We ran harmonic transition-state theory on RPBE//rev-vdW-DF2 on the reaction MoH(Cp)* → Mo(Cp)* + H* on Mo(111) and found that its log10 of the forward rate constant in s⁻¹ (200 °C) is 11.9, its log10 of the forward rate constant in s⁻¹ (300 °C) is 12.2, its log10 of the forward rate constant in s⁻¹ (400 °C) is 12.3 and its log10 of the backward rate constant in s⁻¹ (300 °C, per site at unit coverages) is 10.0. We ran transition-state theory on rev-vdW-DF2//r²SCAN+rVV10 on the etch step *Ga + *OH + HCl(g) → *Ga-Cl + H2O(g) (HCl turning OH into H2O) on GaN(0001) with 75% of the surface Ga atoms terminated by OH and 25% by H2O (1.05 nm² supercell) (remark: not checked against measurements; a higher saddle may lie on the way; other bonds change too; the polar slab has an unscreened field; the products lie above the transition state; the saddle covers only a later part of the step; the saddle may be that of another motion; the surface is metastable, as it has a lower form) and found that its log10 of the rate of crossing the barrier in s⁻¹ (from the gas at 1 Torr, per free site, 250 °C) is 4.8, its log10 of the rate of crossing the barrier in s⁻¹ (from the gas at 1 Torr, per free site, 600 °C) is 3.2, its log10 of the rate constant of crossing the barrier in s⁻¹ (from the start of the path, 25 °C) is 10.4, its log10 of the rate constant of crossing the barrier in s⁻¹ (from the start of the path, 250 °C) is 11.2 and its log10 of the rate constant of crossing the barrier in s⁻¹ (from the start of the path, 600 °C) is 11.7.